According to PBEsol+D3, Cs2Hg2Br2I3Cl (Pm) has a m<sub>e</sub>* of 0.45 m_e. According to PBEsol, NiIrScY (#216) has a c<sub>44</sub> of 48.01 GPa, an isotropically averaged Drude plasma energy of 5.403 eV, a ρ × λ (directional average) of 10.27 10⁻¹⁶ Ω m², a Poisson's ratio (Voigt–Reuss–Hill average) of 0.355, a longitudinal acoustic velocity (polycrystalline average) of 4.522 km s⁻¹ and a transverse wave speed c<sub>T</sub> in a polycrystalline solid of 2.144 km s⁻¹. According to HSEsol, 4H-SnS2 (P63mc) (-1.2% uniaxial strain along [11-20]) has a calculated smallest valence-to-conduction band gap at the same k-point of 2.298 eV. Measurements on unstrained SnS2 (CdI2 type, P-3m1) find a smallest direct gap of 2.88 eV (single crystal, forbidden direct transitions, optical absorption). At the HSE06 level, Al<sub>2</sub>PtTi (#123) shows a D(E) averaged from about 0.2 eV below to about 0.2 eV above E<sub>F</sub> of 0.332 states/eV per atom and an avg. Fermi velocity v<sub>F</sub> of 7.203 10⁵ m/s. According to LDA, Cs<sub>3</sub>H<sub>2</sub>F (#69) has a cell volume per atom of 26.6 Å³/atom. At the r²SCAN level, Au<sub>5</sub>Ag<sub>3</sub>V<sub>2</sub> (#38) shows a ρ of 13.76 g cm⁻³, an average nearest-neighbor distance ⟨d<sub>NN</sub>⟩ of 2.821 Å, a lattice constant a of 4.111 Å, a b of 4.104 Å, a c-axis lattice parameter of 20.17 Å and a mean interatomic distance between gold and its 12 nearest neighbouring atoms of 2.906 Å. At the PBEsol level, Al<sub>4</sub>ScY<sub>3</sub>Ge<sub>4</sub> (#8) shows a formation enthalpy of -0.70 eV per atom. According to r2SCAN+rVV10, NaLi3Be2Te3S (Cm) (remark: doubtful) has a harmonic average of the effective mass of holes over crystal directions of 0.556 m_e.